First-principles data

r²SCAN+rVV10 predicts that the titanium gold arsenide Ti2Au5As2 (space group Cmcm) has a mean atomic volume of 18 Å3/atom.
the learned potential PET-MAD, at its own relaxed structure and not DFT's gives RuS (space group P4/nmm) an equilibrium volume predicted by a machine-learned interatomic potential of 18.95 Å3/atom, a formation energy ΔEf with structures relaxed and evaluated by a machine-learned interatomic potential of -0.398 eV per atom and a MLIP energy above competing phases (MLIP-relaxed structures) of 117 meV/atom.
r2SCAN predicts that the copper gallium oxide Cu5GaO4 (space group P4/mmm) has a formation enthalpy of -0.6 eV per atom.
r2SCAN gives the barium magnesium telluride BaMg2Te3 (space group P-3m1) a mean atomic volume of 32 Å3/atom.
r2SCAN gives Fe5Ga intermetallic (space group Cmmm) a B0 of 152 GPa.
r2SCAN predicts that LaRu intermetallic (space group P63/mmc) has a formation enthalpy of -0.2 eV per atom.
r2SCAN predicts that the lanthanum platinum gallium phosphide La5PtGa3P (space group Imm2) has a mean atomic volume of 28 Å3/atom.
r²SCAN+rVV10 predicts that a (01-15)-oriented surface of NO2 (space group R-3) (remark: perhaps lowered by a distortion) has a specific surface energy of 0.1 J m-2.
r2SCAN predicts that the hafnium zirconium nitride HfZr2N4 (space group Pnma) has a calculated smallest direct band-gap energy Eg,dir of 1.56 eV.
HSE06 gives RbLu(SO4)2 (space group P2/c) a calculated smallest direct band-gap energy Eg,dir of 7.99 eV.
r²SCAN+rVV10 predicts that the zinc indium phosphide Zn4InP5 (space group P2/m) has a mean atomic volume of 20 Å3/atom.
r²SCAN+rVV10 gives AgAuCF6 (space group P-1) a mean atomic volume of 14 Å3/atom.
r²SCAN+U+rVV10 gives FeRhO2(SO4) (space group Pm) (remark: the magnetic order is undecided) a maximum local moment m_max of 3.83 μB, a saturation magnetic polarisation Js of 0.01 T, a Fermi-level spin polarization magnitude of 2 % and an E(lowest non-FM order) − E(FM) of -22 meV per magnetic atom.
r²SCAN+rVV10 gives CoAl2S4 (space group I-4) a formation enthalpy of -1.0 eV per atom.
r²SCAN+rVV10 gives full-Heusler Sr2AuBi a formation enthalpy of -1.0 eV per atom.
r²SCAN+rVV10 gives SnGe2Sb (space group C2/m) a mass density of 6.23 g/cm3, a ΔE vs. competing phases of 48 meV/atom, an E_coh of 3.55 eV per atom and a density of states at the Fermi energy of 0.25 per eV per atom.
r2SCAN gives the tantalum gallium carbide TaGaC (space group Cmce) a formation enthalpy of -0.4 eV per atom.
r2SCAN gives the iridium germanide Ir4Ge3 (space group Pnma) a mean atomic volume of 16 Å3/atom.
r2SCAN gives a (102)-oriented surface of NaSbN2 (space group I-42d) (remark: may be polar) a specific surface energy of 1.0 J m-2.
r2SCAN gives orthorhombic inverse perovskite Ca3SiO (space group Pnma) a mass density of 2.63 g/cm3, a ΔE vs. competing phases of -26 meV/atom and an E_coh of 4.39 eV per atom.
r2SCAN gives a (110)-oriented surface of As2O3F4 (space group C2/c) a specific surface energy of 0.1 J m-2.
r2SCAN predicts that the scandium zirconium titanium boride Sc2Zr9TiB24 (space group P6/mmm) has a mean atomic volume of 10 Å3/atom.
PBEsol gives Sc4MgMn intermetallic (space group F-43m) a formation enthalpy of 0.1 eV per atom.
r2SCAN predicts that V2ZnSi3 (space group P1) has a maximum local moment m_max of 1.59 μB, a saturation magnetic polarisation Js of 0.00 T and a Fermi-level spin polarization magnitude of 6 %.